Task: estimate the RPBE on rev-vdW-DF2 geometries result for one Al atom on free-standing pristine monolayer 1H-NbS2 (remark: not checked against measurements).
Answer: energy barrier for passing through the monolayer from the landing site 2.75 eV

Task: estimate the r2SCAN result for K4P3 (Cmcm) (r2SCAN structure, axes a < b < c) (remark: without dispersion, so weakly bound layers or chains may lie too far apart).
Answer: areal ballistic conductance for transport normal to the (001) plane 0.0549 ×10¹⁵ S/m², areal ballistic conductance for transport normal to the (100) plane 0.184 ×10¹⁵ S/m², areal ballistic conductance for transport normal to the (010) plane 0.0232 ×10¹⁵ S/m², areal ballistic conductance for transport normal to the (110) plane 0.168 ×10¹⁵ S/m², areal ballistic conductance for transport normal to the (101) plane 0.174 ×10¹⁵ S/m² and areal ballistic conductance for transport normal to the (011) plane 0.0369 ×10¹⁵ S/m²

Task: estimate the r²SCAN+rVV10 result for one CH4 molecule in amorphous SiO2 of low density (at one cell's bottleneck, in a ring of 9 Si and 9 O atoms, centred 2.6 Å from the nearest atom of the undisturbed glass, closest contact H to O 2.38 Å, at the transition state) (remark: the glass is a bond-switching model).
Answer: highest harmonic frequency from the guest-only partial Hessian 3190 1/cm, 2nd highest harmonic frequency of the guest (host atoms fixed) 3180 1/cm, 3rd highest guest harmonic frequency in the frozen-host approximation 3150 1/cm, guest harm. vib. freq. (4th highest, glass fixed) 3050 1/cm, guest harm. vib. freq. (5th highest, glass fixed) 1550 1/cm and guest harm. vib. freq. (6th highest, glass fixed) 1540 1/cm

Q: What does ωB97M-V//ωB97X-D3(BJ) give for ion-pair production in the gas phase (e + C2HCl3 → CHCl⁺ + CCl2⁻ + e) (parent molecule: trichloroethylene) (remark: not checked against measurements)?
A: The minimum energy thermochemically required for the reaction at 0 K is 13.31 eV.